Relaxed structures from a DFT study of SiI adsorbed on Co/Si-terminated CoSi2(110)

They can include metastable forms and reference structures, such as a clean host or a free molecule. Learned potentials proposed many of the starting structures, and made any amorphous part.

A slab (Co30ISi61), relaxed in rev-vdW-DF2 with the first 54 atoms held:
92
Lattice="11.3475 0 0 -3.7825 10.6985 0 0 0 25" pbc="T T F"
Co 0 0 6
Si 6.935 0.446 6
Si 9.456 1.337 6
Co 5.043 1.783 6
Si 0.63 2.229 6
Si 3.152 3.12 6
Co -1.261 3.566 6
Si 5.674 4.012 6
Si 8.195 4.904 6
Co 3.783 5.349 6
Si -0.63 5.795 6
Si 1.891 6.687 6
Co -2.522 7.132 6
Si 4.413 7.578 6
Si 6.935 8.47 6
Co 2.522 8.915 6
Si -1.891 9.361 6
Si 0.63 10.253 6
Si 1.261 0.446 7.891
Co 8.195 0.892 7.891
Si 3.783 1.337 7.891
Si 6.304 2.229 7.891
Co 1.891 2.675 7.891
Si 8.826 3.12 7.891
Si 0 4.012 7.891
Co 6.935 4.458 7.891
Si 2.522 4.904 7.891
Si 5.043 5.795 7.891
Co 0.63 6.241 7.891
Si 7.565 6.687 7.891
Si -1.261 7.578 7.891
Co 5.674 8.024 7.891
Si 1.261 8.47 7.891
Si 3.782 9.361 7.891
Co -0.63 9.807 7.891
Si 6.304 10.253 7.891
Co 0 0 9.783
Si 6.935 0.446 9.783
Si 9.456 1.337 9.783
Co 5.043 1.783 9.783
Si 0.63 2.229 9.783
Si 3.152 3.12 9.783
Co -1.261 3.566 9.783
Si 5.674 4.012 9.783
Si 8.195 4.904 9.783
Co 3.783 5.349 9.783
Si -0.63 5.795 9.783
Si 1.891 6.687 9.783
Co -2.522 7.132 9.783
Si 4.413 7.578 9.783
Si 6.935 8.47 9.783
Co 2.522 8.915 9.783
Si -1.891 9.361 9.783
Si 0.63 10.253 9.783
Co 8.195 0.892 11.639
Co 6.945 4.423 11.611
Si 5.087 5.813 11.619
Si 7.521 6.669 11.619
Co 5.663 8.058 11.611
Si 1.255 0.468 11.692
Si 3.788 1.315 11.692
Si 6.295 2.199 11.666
Co 1.937 2.723 11.708
Si 8.85 3.099 11.664
Si -0.011 4.005 11.693
Si 2.594 4.945 11.736
Si -1.334 7.537 11.737
Si 1.271 8.476 11.693
Si 3.758 9.383 11.664
Co -0.676 9.759 11.708
Si 6.313 10.282 11.666
Co 0.63 6.241 11.797
Si 0.592 2.228 13.493
Si 3.303 3.233 13.505
Si -0.849 5.765 13.486
Si 2.11 6.717 13.486
Si -2.041 9.249 13.505
Si 0.669 10.253 13.493
Co 11.33 0.023 13.559
Si 6.984 0.47 13.557
Si 9.407 1.313 13.557
Co 5.061 1.76 13.559
Co 10.066 3.529 13.568
Si 5.818 3.915 13.588
Si 8.124 4.725 13.597
Co 4.115 5.475 13.63
Co 8.493 7.007 13.629
Si 4.485 7.758 13.597
Si 6.79 8.566 13.588
Co 2.542 8.953 13.568
Si 6.303 6.24 14.673
I 6.303 6.24 17.152

A slab (Co30ISi61), relaxed in rev-vdW-DF2 with the first 54 atoms held:
92
Lattice="11.3475 0 0 -3.7825 10.6985 0 0 0 25" pbc="T T F"
Co 0 0 6
Si 6.935 0.446 6
Si 9.456 1.337 6
Co 5.043 1.783 6
Si 0.63 2.229 6
Si 3.152 3.12 6
Co -1.261 3.566 6
Si 5.674 4.012 6
Si 8.195 4.904 6
Co 3.783 5.349 6
Si -0.63 5.795 6
Si 1.891 6.687 6
Co -2.522 7.132 6
Si 4.413 7.578 6
Si 6.935 8.47 6
Co 2.522 8.915 6
Si -1.891 9.361 6
Si 0.63 10.253 6
Si 1.261 0.446 7.891
Co 8.195 0.892 7.891
Si 3.783 1.337 7.891
Si 6.304 2.229 7.891
Co 1.891 2.675 7.891
Si 8.826 3.12 7.891
Si 0 4.012 7.891
Co 6.935 4.458 7.891
Si 2.522 4.904 7.891
Si 5.043 5.795 7.891
Co 0.63 6.241 7.891
Si 7.565 6.687 7.891
Si -1.261 7.578 7.891
Co 5.674 8.024 7.891
Si 1.261 8.47 7.891
Si 3.782 9.361 7.891
Co -0.63 9.807 7.891
Si 6.304 10.253 7.891
Co 0 0 9.783
Si 6.935 0.446 9.783
Si 9.456 1.337 9.783
Co 5.043 1.783 9.783
Si 0.63 2.229 9.783
Si 3.152 3.12 9.783
Co -1.261 3.566 9.783
Si 5.674 4.012 9.783
Si 8.195 4.904 9.783
Co 3.783 5.349 9.783
Si -0.63 5.795 9.783
Si 1.891 6.687 9.783
Co -2.522 7.132 9.783
Si 4.413 7.578 9.783
Si 6.935 8.47 9.783
Co 2.522 8.915 9.783
Si -1.891 9.361 9.783
Si 0.63 10.253 9.783
Co 8.191 0.896 11.647
Co 1.885 2.668 11.615
Co 6.941 4.465 11.615
Co 0.635 6.236 11.645
Co 5.674 8.01 11.645
Co -0.631 9.821 11.645
Si 1.231 0.442 11.707
Si 3.802 1.349 11.709
Si 6.284 2.233 11.706
Si 8.838 3.131 11.697
Si -0.013 4.001 11.697
Si 2.542 4.899 11.705
Si 5.024 5.782 11.708
Si 7.595 6.69 11.706
Si -1.26 7.584 11.697
Si 1.266 8.475 11.691
Si 3.777 9.354 11.69
Si 6.303 10.246 11.697
Si 6.897 0.469 13.528
Si 9.433 1.329 13.536
Si -0.605 5.804 13.537
Si 1.929 6.66 13.528
Si 4.405 7.538 13.534
Si 6.918 8.45 13.535
Si -1.874 9.382 13.535
Si 0.638 10.289 13.535
Co 5.024 1.846 13.635
Si 0.614 2.216 13.583
Si 2.901 3.032 13.564
Co -1.261 3.567 13.562
Si 5.922 4.107 13.564
Si 8.212 4.917 13.583
Co 3.803 5.281 13.634
Co -2.496 7.152 13.578
Co 2.522 8.914 13.552
Co 7.539 10.679 13.578
Si 4.417 3.555 15.168
I 4.407 3.569 17.619

A slab (Co30ISi61), relaxed in rev-vdW-DF2 with the first 54 atoms held:
92
Lattice="11.3475 0 0 -3.7825 10.6985 0 0 0 25" pbc="T T F"
Co 0 0 6
Si 6.935 0.446 6
Si 9.456 1.337 6
Co 5.043 1.783 6
Si 0.63 2.229 6
Si 3.152 3.12 6
Co -1.261 3.566 6
Si 5.674 4.012 6
Si 8.195 4.904 6
Co 3.783 5.349 6
Si -0.63 5.795 6
Si 1.891 6.687 6
Co -2.522 7.132 6
Si 4.413 7.578 6
Si 6.935 8.47 6
Co 2.522 8.915 6
Si -1.891 9.361 6
Si 0.63 10.253 6
Si 1.261 0.446 7.891
Co 8.195 0.892 7.891
Si 3.783 1.337 7.891
Si 6.304 2.229 7.891
Co 1.891 2.675 7.891
Si 8.826 3.12 7.891
Si 0 4.012 7.891
Co 6.935 4.458 7.891
Si 2.522 4.904 7.891
Si 5.043 5.795 7.891
Co 0.63 6.241 7.891
Si 7.565 6.687 7.891
Si -1.261 7.578 7.891
Co 5.674 8.024 7.891
Si 1.261 8.47 7.891
Si 3.782 9.361 7.891
Co -0.63 9.807 7.891
Si 6.304 10.253 7.891
Co 0 0 9.783
Si 6.935 0.446 9.783
Si 9.456 1.337 9.783
Co 5.043 1.783 9.783
Si 0.63 2.229 9.783
Si 3.152 3.12 9.783
Co -1.261 3.566 9.783
Si 5.674 4.012 9.783
Si 8.195 4.904 9.783
Co 3.783 5.349 9.783
Si -0.63 5.795 9.783
Si 1.891 6.687 9.783
Co -2.522 7.132 9.783
Si 4.413 7.578 9.783
Si 6.935 8.47 9.783
Co 2.522 8.915 9.783
Si -1.891 9.361 9.783
Si 0.63 10.253 9.783
Co 8.197 0.874 11.618
Co 6.94 4.458 11.632
Co 5.661 8.032 11.61
Si 1.251 0.431 11.691
Si 3.791 1.343 11.674
Si 6.303 2.222 11.681
Co 1.881 2.671 11.674
Si 8.832 3.108 11.695
Si -0.018 4.014 11.688
Si 2.527 4.902 11.674
Si 5.033 5.796 11.685
Co 0.636 6.251 11.671
Si 7.556 6.698 11.693
Si -1.28 7.576 11.698
Si 1.304 8.481 11.729
Si 3.751 9.349 11.739
Co -0.613 9.805 11.668
Si 6.316 10.247 11.709
Si 6.977 0.488 13.544
Si 0.575 2.2 13.498
Si 3.203 3.133 13.508
Si 5.668 4.012 13.514
Si 8.159 4.898 13.546
Si -0.665 5.79 13.511
Si 4.476 7.571 13.549
Si -1.902 9.361 13.512
Si 9.4 1.312 13.571
Co 5.053 1.77 13.553
Co 10.069 3.563 13.571
Co 3.773 5.36 13.555
Si 1.859 6.629 13.597
Co 8.789 7.136 13.563
Si 6.846 8.427 13.59
Si 0.578 10.275 13.596
Co 7.557 10.673 13.581
Co 2.549 8.921 13.69
Si 0.618 8.244 15.095
I 2.806 9.014 16.342

A slab (Co30ISi61), relaxed in rev-vdW-DF2 with the first 54 atoms held:
92
Lattice="11.3475 0 0 -3.7825 10.6985 0 0 0 25" pbc="T T F"
Co 0 0 6
Si 6.935 0.446 6
Si 9.456 1.337 6
Co 5.043 1.783 6
Si 0.63 2.229 6
Si 3.152 3.12 6
Co -1.261 3.566 6
Si 5.674 4.012 6
Si 8.195 4.904 6
Co 3.783 5.349 6
Si -0.63 5.795 6
Si 1.891 6.687 6
Co -2.522 7.132 6
Si 4.413 7.578 6
Si 6.935 8.47 6
Co 2.522 8.915 6
Si -1.891 9.361 6
Si 0.63 10.253 6
Si 1.261 0.446 7.891
Co 8.195 0.892 7.891
Si 3.783 1.337 7.891
Si 6.304 2.229 7.891
Co 1.891 2.675 7.891
Si 8.826 3.12 7.891
Si 0 4.012 7.891
Co 6.935 4.458 7.891
Si 2.522 4.904 7.891
Si 5.043 5.795 7.891
Co 0.63 6.241 7.891
Si 7.565 6.687 7.891
Si -1.261 7.578 7.891
Co 5.674 8.024 7.891
Si 1.261 8.47 7.891
Si 3.782 9.361 7.891
Co -0.63 9.807 7.891
Si 6.304 10.253 7.891
Co 0 0 9.783
Si 6.935 0.446 9.783
Si 9.456 1.337 9.783
Co 5.043 1.783 9.783
Si 0.63 2.229 9.783
Si 3.152 3.12 9.783
Co -1.261 3.566 9.783
Si 5.674 4.012 9.783
Si 8.195 4.904 9.783
Co 3.783 5.349 9.783
Si -0.63 5.795 9.783
Si 1.891 6.687 9.783
Co -2.522 7.132 9.783
Si 4.413 7.578 9.783
Si 6.935 8.47 9.783
Co 2.522 8.915 9.783
Si -1.891 9.361 9.783
Si 0.63 10.253 9.783
Co 1.886 2.674 11.628
Co 0.629 6.259 11.616
Co -0.617 9.799 11.61
Si 1.27 0.435 11.693
Co 8.19 0.881 11.671
Si 3.793 1.337 11.686
Si 6.298 2.229 11.675
Si 8.844 3.118 11.687
Si -0.006 4.024 11.695
Co 6.944 4.461 11.676
Si 2.522 4.909 11.682
Si 5.035 5.789 11.675
Si 7.575 6.701 11.69
Si -1.273 7.584 11.709
Co 5.656 8.026 11.67
Si 1.292 8.482 11.74
Si 3.738 9.349 11.729
Si 6.323 10.255 11.697
Si 9.492 1.343 13.51
Si 3.152 3.118 13.519
Si 5.62 3.998 13.508
Si 8.253 4.932 13.497
Si 1.847 6.645 13.545
Si 6.949 8.472 13.511
Si 6.965 0.503 13.596
Co 5.051 1.772 13.556
Si 0.674 2.238 13.55
Co -1.243 3.569 13.571
Co 3.771 5.361 13.551
Si -0.573 5.821 13.571
Co -2.514 7.157 13.58
Si 4.462 7.554 13.596
Si -1.803 9.404 13.591
Si 0.566 10.258 13.55
Co -3.747 10.696 13.563
Co 2.494 8.91 13.693
Si 4.425 9.586 15.093
I 2.243 8.815 16.348

A slab (Co30ISi61), relaxed in rev-vdW-DF2 with the first 54 atoms held:
92
Lattice="11.3475 0 0 -3.7825 10.6985 0 0 0 25" pbc="T T F"
Co 0 0 6
Si 6.935 0.446 6
Si 9.456 1.337 6
Co 5.043 1.783 6
Si 0.63 2.229 6
Si 3.152 3.12 6
Co -1.261 3.566 6
Si 5.674 4.012 6
Si 8.195 4.904 6
Co 3.783 5.349 6
Si -0.63 5.795 6
Si 1.891 6.687 6
Co -2.522 7.132 6
Si 4.413 7.578 6
Si 6.935 8.47 6
Co 2.522 8.915 6
Si -1.891 9.361 6
Si 0.63 10.253 6
Si 1.261 0.446 7.891
Co 8.195 0.892 7.891
Si 3.783 1.337 7.891
Si 6.304 2.229 7.891
Co 1.891 2.675 7.891
Si 8.826 3.12 7.891
Si 0 4.012 7.891
Co 6.935 4.458 7.891
Si 2.522 4.904 7.891
Si 5.043 5.795 7.891
Co 0.63 6.241 7.891
Si 7.565 6.687 7.891
Si -1.261 7.578 7.891
Co 5.674 8.024 7.891
Si 1.261 8.47 7.891
Si 3.782 9.361 7.891
Co -0.63 9.807 7.891
Si 6.304 10.253 7.891
Co 0 0 9.783
Si 6.935 0.446 9.783
Si 9.456 1.337 9.783
Co 5.043 1.783 9.783
Si 0.63 2.229 9.783
Si 3.152 3.12 9.783
Co -1.261 3.566 9.783
Si 5.674 4.012 9.783
Si 8.195 4.904 9.783
Co 3.783 5.349 9.783
Si -0.63 5.795 9.783
Si 1.891 6.687 9.783
Co -2.522 7.132 9.783
Si 4.413 7.578 9.783
Si 6.935 8.47 9.783
Co 2.522 8.915 9.783
Si -1.891 9.361 9.783
Si 0.63 10.253 9.783
Co 1.878 2.684 11.602
Co 6.936 4.464 11.645
Co 0.646 6.254 11.616
Co -0.627 9.805 11.642
Si 1.273 0.446 11.689
Co 8.186 0.885 11.746
Si 3.765 1.339 11.679
Si 6.274 2.269 11.663
Si 8.836 3.143 11.681
Si -0.009 4.032 11.69
Si 2.527 4.908 11.695
Si 5.034 5.776 11.673
Si 7.59 6.684 11.684
Si -1.254 7.582 11.684
Co 5.691 8.034 11.68
Si 1.286 8.482 11.735
Si 3.774 9.346 11.693
Si 6.332 10.255 11.712
Si 6.761 0.47 13.423
Si 9.539 1.417 13.489
Co 4.985 1.808 13.537
Si 0.681 2.289 13.549
Si 3.068 3.111 13.548
Si 5.67 4.015 13.529
Si 8.193 4.902 13.528
Co -2.479 7.118 13.537
Si 4.403 7.494 13.454
Co -0.006 0.079 13.62
Co -1.254 3.609 13.567
Co 3.772 5.332 13.57
Si -0.565 5.841 13.553
Si 1.837 6.652 13.569
Si 6.932 8.356 13.617
Co 2.563 8.88 13.629
Si -1.889 9.377 13.583
Si 0.559 10.235 13.597
Si 6.685 9.842 15.46
I 3.785 9.934 15.785
